formula & symmetry & case & method & remark & result & measured \\
\hline
NbBr₂ & C2/m, No. 12 & - & r2SCAN+rVV10 & - & net magnetic moment μ 0.00 μB per atom & - \\
Bi8In4Nb3TcO28 & P1 & (011) surface & DFT-r2SCAN & may be polar & surface energy σ 0.67 J m⁻² & - \\
CdSb₄Se₇ & P3̄m1, No. 164 & - & r2SCAN+D4 & - & net magnetic moment μ 0.00 μB per atom & - \\
Cu2Mn3O8 & C2/m & - & DFT-HSE06 & - & theoretical minimum direct band gap 2.76 eV; density 5.34 g/cm^3; E_hull (compound itself excluded from the hull) -8 meV per atom & density 5.23 g/cm³ (monoclinic, single crystal, directly measured density, not X-ray) \\
(100) Zr₅YN₄ surface & C2/m, No. 12 & - & DFT-r2SCAN & - & surface energy σ 1.51 J m⁻² & - \\
PbAgBr₃ & Cmcm, No. 63 & - & DFT-HSE06 & - & theoretical minimum direct band gap 2.95 eV & - \\
BaAg2GeS4 & I-42m & (001) surface & the study of adsorption in HSE06+D4 (starting from r2SCAN+rVV10's structures) & - & adsorption energy ΔE_H calculated with HSE06+D4 1.12 eV & - \\
(001) reidite-type hafnium orthosilicate surface & - & - & DFT-r2SCAN & - & surface energy σ 1.19 J m⁻² & - \\
CdYKSe₃ & Cmcm, No. 63 & - & HSE06+D3 & - & theoretical E_gap 3.00 eV & - \\
BiNiLaO & P4/nmm, No. 129 & - & DFT-PBEsol & - & density 9.03 g/cm^3; E_hull (compound itself excluded from the hull) 100 meV per atom; density of states at the Fermi level 0.53 per eV per atom & - \\
Bi₃AsTe₆ & R3m, No. 160 & - & DFT-HSE06 & - & theoretical minimum direct band gap 0.68 eV & - \\
Ga₄HgAs₄Se & R3m, No. 160 & - & DFT-r2SCAN & - & clamped-ion permittivity ε_∞ computed with the r2SCAN functional 12.05 & - \\